DFT results

Formula & Symmetry & Method & Remark & Mixing energy relative to TaGe2 and NbGe2 in the P6222 structure [meV/atom] \\
\hline
orthorhombic Ta2NbGe6 & No. 21 & PW91 & doubtful: it includes the strain energy of another functional's geometry & -0.803 \\